Formula; Case; Theory; Remark; ΔE_rxn (separated reactants → adsorbed products) [eV]; ΔE, separated reactants → separated products [eV]
hydroxylated monoclinic ZrO2(-111), with 4.5 bridging OH per nm²; "reaction [C2H5O]* + Hf(NMe2)4 → NMe2* + [C2H5O]Hf(NMe2)3 (Hf(NMe2)4 = tetrakis(dimethylamido)hafnium) at a full inhibitor layer of ethanol (bound by EtOH + OH* → C2H5O* + H2O; 4.5 per nm²), 1.33 nm² cell"; ωB97M-V//r2SCAN+rVV10; "not checked against measurements; other bonds change too"; -0.05; 0.57